{"formula": "Th3P4-type La₃Te₄", "case": "r2SCAN lattice parameters and atomic positions", "xc": "r2SCAN + spin-orbit coupling + Boltzmann transport with a constant relaxation time", "remark": "the same calculation in r2SCAN missed its lab check on Hall coefficients for a constant mean free path; without dispersion, so weakly bound layers or chains may lie too far apart", "ordinary weak-field Hall coefficient at 295 K (negative if electron-like) [×10⁻¹⁰ m³/C]": -15.5}
{"formula": "chalcopyrite CuTlSe₂", "case": "r2SCAN lattice parameters and atomic positions", "xc": "HSE06 + Boltzmann transport with a constant mean free path", "remark": "the same calculation in r2SCAN missed its lab check; its Fermi surface is small, so slight doping could change this greatly; it has a gap, or nearly one, in some functional, so may be no metal", "ordinary weak-field Hall coefficient at 295 K (negative if electron-like) (field along a) [×10⁻¹⁰ m³/C]": -8330, "ordinary weak-field Hall coefficient at 295 K (negative if electron-like) (field along c) [×10⁻¹⁰ m³/C]": -19700, "ordinary weak-field Hall coefficient at 295 K (negative if electron-like) (averaged over directions) [×10⁻¹⁰ m³/C]": -12100}
{"formula": "WP2", "sg": "C2/m", "case": "r2SCAN structure, axes b < c < a", "xc": "HSE06 + Boltzmann transport with a constant mean free path", "remark": "the same calculation in r2SCAN missed its lab check; a component's sign depends on the scattering that is assumed; so anisotropic that a polycrystal's value can lie far from the mean", "ordinary weak-field Hall coefficient at 295 K (negative if electron-like) (averaged over directions) [×10⁻¹⁰ m³/C]": -3.91}
{"formula": "La2Ir7", "sg": "R-3m", "case": "r2SCAN structure", "xc": "PBEsol + Boltzmann transport with a constant mean free path", "remark": "the same calculation in r2SCAN missed its lab check", "ordinary weak-field Hall coefficient at 295 K (negative if electron-like) (field along a) [×10⁻¹⁰ m³/C]": 1.75, "ordinary weak-field Hall coefficient at 295 K (negative if electron-like) (field along c) [×10⁻¹⁰ m³/C]": 2.40, "ordinary weak-field Hall coefficient at 295 K (negative if electron-like) (averaged over directions) [×10⁻¹⁰ m³/C]": 1.97}
{"formula": "Tl₂Li₅", "sg": "R-3m", "case": "r2SCAN lattice parameters and atomic positions", "xc": "HSE06 + Boltzmann transport with a constant mean free path", "remark": "the same calculation in r2SCAN missed its lab check; a component's sign depends on the scattering that is assumed", "ordinary weak-field Hall coefficient at 295 K (negative if electron-like) (field along a) [×10⁻¹⁰ m³/C]": 0.977, "ordinary weak-field Hall coefficient at 295 K (negative if electron-like) (field along c) [×10⁻¹⁰ m³/C]": 1.09, "ordinary weak-field Hall coefficient at 295 K (negative if electron-like) (averaged over directions) [×10⁻¹⁰ m³/C]": 1.02}
{"formula": "Zr2SnC MAX phase", "sg": "P63/mmc", "case": "r2SCAN structure", "xc": "r2SCAN + Boltzmann transport with a constant mean free path", "remark": "this method missed its lab check; a component's sign depends on the scattering that is assumed", "ordinary weak-field Hall coefficient at 295 K (negative if electron-like) (field along a) [×10⁻¹⁰ m³/C]": -1.89, "ordinary weak-field Hall coefficient at 295 K (negative if electron-like) (field along c) [×10⁻¹⁰ m³/C]": -1.46, "ordinary weak-field Hall coefficient at 295 K (negative if electron-like) (averaged over directions) [×10⁻¹⁰ m³/C]": -1.75}
{"formula": "Mg2Ir5SiB2", "sg": "P4/mbm", "case": "r2SCAN structure", "xc": "r2SCAN + Boltzmann transport with a constant mean free path", "remark": "this method missed its lab check; the mean Hall coefficient's sign depends on the scattering that is assumed; the bands' parts of the mean Hall coefficient nearly cancel, so unequal scattering could change even its sign; so anisotropic that a polycrystal's value can lie far from the mean", "ordinary weak-field Hall coefficient at 295 K (negative if electron-like) (field along a) [×10⁻¹⁰ m³/C]": 4.30, "ordinary weak-field Hall coefficient at 295 K (negative if electron-like) (field along c) [×10⁻¹⁰ m³/C]": -12.4, "ordinary weak-field Hall coefficient at 295 K (negative if electron-like) (averaged over directions) [×10⁻¹⁰ m³/C]": -1.25}
{"formula": "Sn₃Sr", "sg": "R-3m", "case": "r2SCAN lattice parameters and atomic positions", "xc": "HSE06 + Boltzmann transport with a constant mean free path", "remark": "the same calculation in r2SCAN missed its lab check", "ordinary weak-field Hall coefficient at 295 K (negative if electron-like) (field along a) [×10⁻¹⁰ m³/C]": 7.67, "ordinary weak-field Hall coefficient at 295 K (negative if electron-like) (field along c) [×10⁻¹⁰ m³/C]": 6.29, "ordinary weak-field Hall coefficient at 295 K (negative if electron-like) (averaged over directions) [×10⁻¹⁰ m³/C]": 7.21}
{"formula": "AlNb₂C MAX phase", "case": "r2SCAN lattice parameters and atomic positions", "xc": "r2SCAN + spin-orbit coupling + Boltzmann transport with a constant relaxation time", "remark": "the same calculation in r2SCAN missed its lab check on Hall coefficients for a constant mean free path; so anisotropic that a polycrystal's value can lie far from the mean", "ordinary weak-field Hall coefficient at 295 K (negative if electron-like) (field along a) [×10⁻¹⁰ m³/C]": -4.13, "ordinary weak-field Hall coefficient at 295 K (negative if electron-like) (field along c) [×10⁻¹⁰ m³/C]": -0.340, "ordinary weak-field Hall coefficient at 295 K (negative if electron-like) (averaged over directions) [×10⁻¹⁰ m³/C]": -2.87}
{"formula": "NiHfSi", "sg": "Pnma", "case": "r2SCAN-relaxed structure, b < a < c", "xc": "PBEsol + Boltzmann transport with a constant mean free path", "remark": "the same calculation in r2SCAN missed its lab check; a component's sign depends on the scattering that is assumed", "ordinary weak-field Hall coefficient at 295 K (negative if electron-like) (field along a) [×10⁻¹⁰ m³/C]": -127, "ordinary weak-field Hall coefficient at 295 K (negative if electron-like) (field along b) [×10⁻¹⁰ m³/C]": -15.9, "ordinary weak-field Hall coefficient at 295 K (negative if electron-like) (field along c) [×10⁻¹⁰ m³/C]": 50.6, "ordinary weak-field Hall coefficient at 295 K (negative if electron-like) (averaged over directions) [×10⁻¹⁰ m³/C]": -30.7}
{"formula": "A15 CoV₃", "case": "r2SCAN lattice parameters and atomic positions", "xc": "PBEsol + Boltzmann transport with a constant mean free path", "remark": "the same calculation in r2SCAN missed its lab check", "ordinary weak-field Hall coefficient at 295 K (negative if electron-like) [×10⁻¹⁰ m³/C]": 0.422}
{"formula": "Rh₃YC", "sg": "Pm-3m", "case": "r2SCAN lattice parameters and atomic positions", "xc": "LAK + Boltzmann transport with a constant relaxation time", "remark": "the same calculation in r2SCAN missed its lab check on Hall coefficients for a constant mean free path; the mean Hall coefficient's sign depends on the scattering that is assumed", "ordinary weak-field Hall coefficient at 295 K (negative if electron-like) [×10⁻¹⁰ m³/C]": 36.0}
{"formula": "PbCa₃", "sg": "Pm-3m", "case": "r2SCAN lattice parameters and atomic positions", "xc": "LAK + Boltzmann transport with a constant relaxation time", "remark": "the same calculation in r2SCAN missed its lab check on Hall coefficients for a constant mean free path; its Fermi surface is small, so slight doping could change this greatly; it has a gap, or nearly one, in some functional, so may be no metal; the lattice has imaginary phonons at 295 K in one or more functionals", "ordinary weak-field Hall coefficient at 295 K (negative if electron-like) [×10⁻¹⁰ m³/C]": -281}
{"formula": "LaAuAl", "sg": "Pnma", "case": "r2SCAN structure, axes b < c < a", "xc": "r2SCAN + spin-orbit coupling + Boltzmann transport with a constant mean free path", "remark": "the same calculation in r2SCAN missed its lab check", "ordinary weak-field Hall coefficient at 295 K (negative if electron-like) (field along a) [×10⁻¹⁰ m³/C]": 2.04, "ordinary weak-field Hall coefficient at 295 K (negative if electron-like) (field along b) [×10⁻¹⁰ m³/C]": -0.457, "ordinary weak-field Hall coefficient at 295 K (negative if electron-like) (field along c) [×10⁻¹⁰ m³/C]": 3.75, "ordinary weak-field Hall coefficient at 295 K (negative if electron-like) (averaged over directions) [×10⁻¹⁰ m³/C]": 1.78}
{"formula": "LuRuGe", "sg": "Pnma", "case": "r2SCAN structure, axes b < a < c", "xc": "PBEsol + Boltzmann transport with a constant mean free path", "remark": "the same calculation in r2SCAN missed its lab check; so anisotropic that a polycrystal's value can lie far from the mean", "ordinary weak-field Hall coefficient at 295 K (negative if electron-like) (field along a) [×10⁻¹⁰ m³/C]": 3.89, "ordinary weak-field Hall coefficient at 295 K (negative if electron-like) (field along b) [×10⁻¹⁰ m³/C]": 5.67, "ordinary weak-field Hall coefficient at 295 K (negative if electron-like) (field along c) [×10⁻¹⁰ m³/C]": 5.09, "ordinary weak-field Hall coefficient at 295 K (negative if electron-like) (averaged over directions) [×10⁻¹⁰ m³/C]": 4.88}
{"formula": "SnSrP", "sg": "P4/nmm", "case": "r2SCAN lattice parameters and atomic positions", "xc": "LAK + Boltzmann transport with a constant relaxation time", "remark": "the same calculation in r2SCAN missed its lab check on Hall coefficients for a constant mean free path; without dispersion, so weakly bound layers or chains may lie too far apart; so anisotropic that a polycrystal's value can lie far from the mean", "ordinary weak-field Hall coefficient at 295 K (negative if electron-like) (field along a) [×10⁻¹⁰ m³/C]": -5.37, "ordinary weak-field Hall coefficient at 295 K (negative if electron-like) (field along c) [×10⁻¹⁰ m³/C]": -2.64, "ordinary weak-field Hall coefficient at 295 K (negative if electron-like) (averaged over directions) [×10⁻¹⁰ m³/C]": -4.46}
{"formula": "Ca4Pd4Si3", "sg": "C2/c", "case": "r2SCAN structure, axes b < c < a", "xc": "LAK + Boltzmann transport with a constant mean free path", "remark": "the same calculation in r2SCAN missed its lab check", "ordinary weak-field Hall coefficient at 295 K (negative if electron-like) (averaged over directions) [×10⁻¹⁰ m³/C]": 2.38}
{"formula": "ScHCl", "sg": "R-3m", "case": "r2SCAN lattice parameters and atomic positions", "xc": "HSE06 + Boltzmann transport with a constant mean free path", "remark": "the same calculation in r2SCAN missed its lab check; without dispersion, so weakly bound layers or chains may lie too far apart; a component's sign depends on the scattering that is assumed; so anisotropic that a polycrystal's value can lie far from the mean; numerically unsure, as it hardly conducts in one direction", "ordinary weak-field Hall coefficient at 295 K (negative if electron-like) (field along a) [×10⁻¹⁰ m³/C]": -126, "ordinary weak-field Hall coefficient at 295 K (negative if electron-like) (field along c) [×10⁻¹⁰ m³/C]": -28.7, "ordinary weak-field Hall coefficient at 295 K (negative if electron-like) (averaged over directions) [×10⁻¹⁰ m³/C]": -93.6}
{"formula": "C15 V₂Ta", "case": "r2SCAN lattice parameters and atomic positions", "xc": "PBEsol + Boltzmann transport with a constant mean free path", "remark": "the same calculation in r2SCAN missed its lab check", "ordinary weak-field Hall coefficient at 295 K (negative if electron-like) [×10⁻¹⁰ m³/C]": 2.82}
{"formula": "Ru₂LaGe₂", "sg": "I4/mmm", "case": "r2SCAN lattice parameters and atomic positions", "xc": "LAK + Boltzmann transport with a constant mean free path", "remark": "the same calculation in r2SCAN missed its lab check; so anisotropic that a polycrystal's value can lie far from the mean", "ordinary weak-field Hall coefficient at 295 K (negative if electron-like) (field along a) [×10⁻¹⁰ m³/C]": 2.43, "ordinary weak-field Hall coefficient at 295 K (negative if electron-like) (field along c) [×10⁻¹⁰ m³/C]": 2.23, "ordinary weak-field Hall coefficient at 295 K (negative if electron-like) (averaged over directions) [×10⁻¹⁰ m³/C]": 2.37}
{"formula": "Ti5CuSb3", "sg": "P63/mcm", "case": "r2SCAN structure", "xc": "r2SCAN + spin-orbit coupling + Boltzmann transport with a constant relaxation time", "remark": "the same calculation in r2SCAN missed its lab check on Hall coefficients for a constant mean free path; so anisotropic that a polycrystal's value can lie far from the mean", "ordinary weak-field Hall coefficient at 295 K (negative if electron-like) (field along a) [×10⁻¹⁰ m³/C]": 6.35, "ordinary weak-field Hall coefficient at 295 K (negative if electron-like) (field along c) [×10⁻¹⁰ m³/C]": -16.9, "ordinary weak-field Hall coefficient at 295 K (negative if electron-like) (averaged over directions) [×10⁻¹⁰ m³/C]": -1.39}
{"formula": "InCu₄Sc", "sg": "F-43m", "case": "r2SCAN lattice parameters and atomic positions", "xc": "PBEsol + Boltzmann transport with a constant relaxation time", "remark": "the same calculation in r2SCAN missed its lab check on Hall coefficients for a constant mean free path; the mean Hall coefficient's sign depends on the scattering that is assumed", "ordinary weak-field Hall coefficient at 295 K (negative if electron-like) [×10⁻¹⁰ m³/C]": -120}
{"formula": "Ni₂SrAs₂", "sg": "I4/mmm", "case": "r2SCAN lattice parameters and atomic positions", "xc": "LAK + Boltzmann transport with a constant mean free path", "remark": "the same calculation in r2SCAN missed its lab check; so anisotropic that a polycrystal's value can lie far from the mean", "ordinary weak-field Hall coefficient at 295 K (negative if electron-like) (field along a) [×10⁻¹⁰ m³/C]": 0.208, "ordinary weak-field Hall coefficient at 295 K (negative if electron-like) (field along c) [×10⁻¹⁰ m³/C]": -0.210, "ordinary weak-field Hall coefficient at 295 K (negative if electron-like) (averaged over directions) [×10⁻¹⁰ m³/C]": 0.069}
{"formula": "SnAgLu", "sg": "P6₃mc", "case": "r2SCAN lattice parameters and atomic positions", "xc": "PBEsol + Boltzmann transport with a constant mean free path", "remark": "the same calculation in r2SCAN missed its lab check; the mean Hall coefficient's sign depends on the scattering that is assumed; so anisotropic that a polycrystal's value can lie far from the mean", "ordinary weak-field Hall coefficient at 295 K (negative if electron-like) (field along a) [×10⁻¹⁰ m³/C]": -15.3, "ordinary weak-field Hall coefficient at 295 K (negative if electron-like) (field along c) [×10⁻¹⁰ m³/C]": -0.068, "ordinary weak-field Hall coefficient at 295 K (negative if electron-like) (averaged over directions) [×10⁻¹⁰ m³/C]": -10.3}